First-principles data

| Formula | Symmetry | System | Method | Remark | Result |
|---|---|---|---|---|---|
| MoCu5 | P4/mmm | (110) surface, 5.4 Å film | HSE12s | doubtful | density of states within about 0.2 eV of the Fermi level 0.489 states/eV per atom |
| CoPt2Pd | P4/mmm | (110) surface, 7.6 Å film | HSE06 hybrid DFT | doubtful: the run may have ended in a false, metastable or unconverged electronic or spin state | density of states within about 0.2 eV of the Fermi level 0.346 states/eV per atom; spin polarisation near the Fermi level 13.89 %; largest spin moment on one atom 2.574 μB |
| CaAuBi2 | P4/nmm | - | HSE06 hybrid DFT | - | density of states within about 0.2 eV of the Fermi level 0.433 states/eV per atom |
| barium copper germanide BaCuGe₃ | I4mm | (100) slab, thickness t = 6.8 Å | DFT (PBEsol) | doubtful | density of states within about 0.2 eV of the Fermi level 0.521 states/eV per atom |
| Ru5Ir4 | I4/mmm | (100) surface, 12.1 Å film | r2SCAN meta-GGA | - | density of states within about 0.2 eV of the Fermi level 1.097 states/eV per atom |
| scandium gallium oxide Sc₄Ga₂O | I4/mmm | - | DFT (PBEsol) | - | density of states within about 0.2 eV of the Fermi level 0.557 states/eV per atom; shear modulus (Hill average) 51.60 GPa; Young's modulus (Hill average) 130.8 GPa; elastic constant C11 203.0 GPa; elastic constant C12 52.04 GPa; elastic constant C13 45.23 GPa |
| chromium arsenide CrAs₂ | C2/m | - | DFT (PBEsol) | - | density of states within about 0.2 eV of the Fermi level 0.460 states/eV per atom |
| Ti-Mo-Ga compound Ti₂MoGa₂ | P4/mbm | - | HSE12s | - | density of states within about 0.2 eV of the Fermi level 0.504 states/eV per atom |
| In₅Te₂SeS₂ | R-3m | (11-20) slab, thickness t = 8.3 Å | HSE03 | - | density of states within about 0.2 eV of the Fermi level 0.322 states/eV per atom |
| Ca-Ir-Ga compound CaIrGa₄ | Pmma | (001) slab, thickness t = 13.8 Å | r2SCAN meta-GGA | - | density of states within about 0.2 eV of the Fermi level 0.388 states/eV per atom |
| Sr-Ag-Zn compound SrAg₂Zn | R-3m | - | r2SCAN-L | - | density of states within about 0.2 eV of the Fermi level 0.445 states/eV per atom; mean Fermi velocity 7.565 10⁵ m/s |
| Sc-Cu-Al compound Sc₃CuAl₂ | P4/mmm | (101) slab, thickness t = 9.2 Å | HISS | - | density of states within about 0.2 eV of the Fermi level 0.439 states/eV per atom |
| Nb2Co | - | (101) film, about 10 Å thick | DFT-LDA | - | density of states within about 0.2 eV of the Fermi level 1.174 states/eV per atom |
| Pt-Pd-Ag compound PtPd₃Ag₂ | P2₁/m | (100) slab, thickness t = 7.9 Å | DFT (PBEsol) | - | density of states within about 0.2 eV of the Fermi level 1.141 states/eV per atom |
| Ba-Pd-Ga compound Ba₃Pd₂Ga₂ | Immm | - | HSE12 | - | density of states within about 0.2 eV of the Fermi level 0.412 states/eV per atom |
| Ba₂La₄As₃N₂ | I4/mmm | (101) slab, thickness t = 9.5 Å | DFT (PBEsol) | - | density of states within about 0.2 eV of the Fermi level 0.530 states/eV per atom |
| palladium nickel phosphide PdNi₂P | Cmcm | - | SCAN+rVV10 | - | density of states within about 0.2 eV of the Fermi level 0.420 states/eV per atom |
| Ba-Rh-In compound BaRh₂In | R-3m | - | MS-PBEl | - | density of states within about 0.2 eV of the Fermi level 0.757 states/eV per atom; mean Fermi velocity 3.617 10⁵ m/s |
| Ba-Y-In compound BaY₄In₅ | P4/mmm | (110) slab, thickness t = 10.7 Å | HSE06 hybrid DFT | - | density of states within about 0.2 eV of the Fermi level 0.519 states/eV per atom |
| Mo-Ni compound MoNi₃ | P6₃/mmc | (10-10) slab, thickness t = 13.0 Å | HSE06 hybrid DFT | - | density of states within about 0.2 eV of the Fermi level 0.429 states/eV per atom |
| Sc-Ni-Cu compound Sc₃NiCu₂ | Cmmm | - | HSE06 hybrid DFT | - | density of states within about 0.2 eV of the Fermi level 0.502 states/eV per atom |
| Ru3Pt5 | P4/mmm | (110) surface, 3.8 Å film | r2SCAN meta-GGA | doubtful | density of states within about 0.2 eV of the Fermi level 1.265 states/eV per atom |
| tantalum gallium aluminum carbide Ta₄GaAlC₂ | P-6m2 | (11-20) slab, thickness t = 7.7 Å | r2SCAN+D3(BJ)-ATM | - | density of states within about 0.2 eV of the Fermi level 0.556 states/eV per atom |
| CaRh₂GeP | I4mm | (100) slab, thickness t = 6.0 Å | rVV10 | doubtful | density of states within about 0.2 eV of the Fermi level 0.502 states/eV per atom |